Computed values

When Nb diffusing by the vacancy mechanism in Al1 Sc1 (#221) (occupying the Sc lattice site, associated with a missing Sc atom) is calculated with r2SCAN (remark: not checked against measurements; the whole cell distorts, so it may depend on the cell's size; activation energies built on it missed their lab check), the migration barrier in all three dimensions is 1.68 eV and the highest transition-state energy among the impurity hops, referenced to the ground-state impurity–vacancy complex is 1.68 eV.

We ran optB86b-vdW on r²SCAN geometries on migration of the Os interstitial in Ni1 Si2 (#225) (remark: not checked against measurements) and found that its migration barrier in all three dimensions is 3.96 eV and its solution energy at the highest saddle point, relative to bulk Os is 4.70 eV.

When migration of the Pd interstitial in N3 Nb4 (#139) is calculated with optB86b-vdW on r²SCAN geometries (remark: not checked against measurements), the migration barrier within the (001) plane is 3.29 eV, the upper bound on the 3D migration barrier is 4.08 eV and the solution energy at the highest saddle point, relative to bulk Pd is 7.09 eV.

We ran optB86b-vdW on r²SCAN geometries on migration of the Au interstitial in C1 Ta2 (#164) (remark: not checked against measurements) and found that its migration barrier within the (001) plane is 3.45 eV, its upper bound on the 3D migration barrier is 4.65 eV and its solution energy at the highest saddle point, relative to bulk Au is 10.06 eV.